Simulation summary

* A-type La₂O₃, substitutional aluminum impurity at the lanthanum site (Al_La), charge -1, spin 1/2, about Cs symmetry, nucleus: La with 7 O at 2.34 to 2.88 Å, 3.74 Å from the atom with the most spin: hybrid DFT (HSE06) (remark: hardly checked against measurements for such a metal; the cell is far too small for this state; the orbital term is left out, and may be large; the isotropic part lacks core polarization) ¹³⁹La Fermi contact hyperfine coupling 31.4 MHz, anisotropic ¹³⁹La hyperfine coupling constant b (A∥ = a + 2b) 5.28 MHz
* baddeleyite-type HfO₂, lanthanum–vacancy defect pair (La_Hf–V_O), charge 0, spin 1/2, on the O site with 3 Hf at a mean 2.08 Å, about C1 symmetry, nucleus: La with 7 O at 2.23 to 3.13 Å, part of the defect, 3.74 Å from the atom with the most spin: PBEsol on HSE06 geometries (remark: hardly checked against measurements for such a metal; the isotropic part lacks core polarization) ¹³⁹La Fermi contact hyperfine coupling 379 MHz, anisotropic ¹³⁹La hyperfine coupling constant b (A∥ = a + 2b) 42.9 MHz
* ZrHfO₄ (Pc), substitutional lanthanum impurity at the zirconium site (La_Zr), polar orthorhombic phase, Hf and Zr in alternate (001) planes, charge +2, spin 3/2, about C1 symmetry, nucleus: La with 8 O at 2.29 to 2.91 Å, part of the defect, 4.7 Å from the atom with the most spin: PBEsol on HSE06 geometries (remark: a lower, rearranged state exists; the ground state is unsure; the defect's images may have set the spin's place; the isotropic part lacks core polarization) ¹³⁹La Fermi contact hyperfine coupling 26.7 MHz, anisotropic ¹³⁹La hyperfine coupling constant b (A∥ = a + 2b) 14.9 MHz